Formula	System	Functional	Remark	Result
(2×1)-O/W(110) with 1/2 ML of O at 3-fold sites	reaction Mo(CO)6 → Mo(CO)5* + CO*, 1.13 nm² supercell, gas pressure 10 Pa	transition-state theory on rev-vdW-DF2//r²SCAN+rVV10	this method missed its lab check on sticking probabilities	log10 of the reverse rate constant in s⁻¹ (250 °C) 7.1
α-cristobalite SiO₂(101) with a surface NH₂ density of 4.9 nm⁻²	tricarbonyl(trimethylenemethane)ruthenium adsorbed, cell footprint 1.63 nm²	transition-state theory on HSE06-D3(BJ)//r²SCAN+rVV10	not checked against measurements; the slab has a lower form; the surface is metastable, as it has a lower form	Arrhenius activation energy of molecular desorption (250 °C) 0.50 eV; log10 of the rate constant of molecular desorption in s⁻¹ (150 °C) 11.0; log10 of the rate constant of molecular desorption in s⁻¹ (250 °C) 12.1; log10 of the rate constant of molecular desorption in s⁻¹ (350 °C) 12.9
clean Ru(0001) surface	reaction NiCp2 → Ni(C5H5)* + C5H5* (NiCp2 = bis(cyclopentadienyl)nickel) at a full inhibitor layer of (dimethylamino)trimethylsilane (bound by SiMe3(NMe2) → SiC5H14N* + ½ H2; 1.9 per nm²), cell footprint 1.57 nm²	rev-vdW-DF2//r²SCAN+rVV10	not checked against measurements; from a constrained structure, not a true saddle; the inhibitors move aside, over an unknown barrier; the top may be a constrained point on the way into the layer	transition-state energy (relative to the separated reactants) 0.48 eV; shift of the transition-state energy by the inhibitor (inhibited less uninhibited surface, each at its best site) 4.01 eV
amorphous HfO₂ with 6.7×10¹⁴ OH/cm²	reaction O-H* + Hf(NMe2)4 → O-Hf(NMe2)3* + HNMe2 (Hf(NMe2)4 = tetrakis(dimethylamido)hafnium) at a full inhibitor layer of benzoic acid (bound by PhCOOH + OH* → C7H5O2* + H2O; 5.0 per nm²), less one molecule per cell,, cell footprint 1.19 nm²	HSE06-D3(BJ)//r²SCAN+rVV10	not checked against measurements; a higher saddle may lie on the way; a surface atom is drawn up, over an unknown barrier; an unconfirmed saddle; one patch of a glass that a learned potential made; the inhibitors move aside, over an unknown barrier	transition-state energy (relative to the separated reactants) 2.18 eV; activation barrier (from the adsorbed state) 2.98 eV; shift of the transition-state energy by the inhibitor (inhibited less uninhibited surface, each at its best site) 4.23 eV
clean Cu(111) surface	reaction C4H7O2* + H2O → nPrCOOH + OH* at a full inhibitor layer of butanoic acid (bound by nPrCOOH → C4H7O2* + ½ H2; 6.1 per nm²), 1.48 nm² supercell, gas pressure 10 Pa	transition-state theory on optB88-vdW//r²SCAN+rVV10	r2SCAN+rVV10 missed its lab check on layers' densities and losses; a higher saddle may lie on the way; a lower path may exist; may be too slow, as its settled product isn't used	log10 of the reverse rate constant in s⁻¹ (250 °C) 7.4; log10 of the reaction probability per collision (250 °C) -8.1
Si(110), with one H on each top Si atom	tetrakis(ethylmethylamido)hafnium adsorbed, 1.25 nm² cell	transition-state theory on HSE06-D3(BJ)//r²SCAN+rVV10	not checked against measurements; crowded by its periodic images	Arrhenius activation energy of molecular desorption (250 °C) 0.79 eV; log10 of the rate constant of molecular desorption in s⁻¹ (150 °C) 9.4; log10 of the rate constant of molecular desorption in s⁻¹ (250 °C) 11.3; log10 of the rate constant of molecular desorption in s⁻¹ (350 °C) 12.5
pristine (100) surface of TiN	reaction Ru(tmm)(CO)3 → Ru(tmm)(CO)2* + CO* (Ru(tmm)(CO)3 = tricarbonyl(trimethylenemethane)ruthenium) at a full inhibitor layer of phenol (bound by phenol → C6H5O* + ½ H2; 5.6 per nm²), cell footprint 1.78 nm²	optB88-vdW//r²SCAN+rVV10	not checked against measurements; a surface atom is drawn up, over an unknown barrier; from a constrained structure, not a true saddle	transition-state energy (relative to the separated reactants) 5.53 eV; activation barrier (from the adsorbed state) 6.06 eV; shift of the transition-state energy by the inhibitor (inhibited less uninhibited surface, each at its best site) 6.11 eV
amorphous Al2O3 with 7.2 OH per nm²	reaction O-[C4H11Si]* + MoO2Cl2 → O-MoOCl2(O[C4H11Si])* at a full inhibitor layer of butylsilane (bound by SiH3(nBu) + H* → SiC4H11* + H2; 2.7 per nm²), 1.11 nm² cell, gas at 10 Pa	transition-state theory on HSE06-D3(BJ)//r²SCAN+rVV10	not checked against measurements; from a constrained structure, not a true saddle; one patch of a glass that a learned potential made; the slab has a lower form; with estimated vibrations	log10 of the rate constant of the reaction from the adsorbed state in s⁻¹ (400 °C) 6.7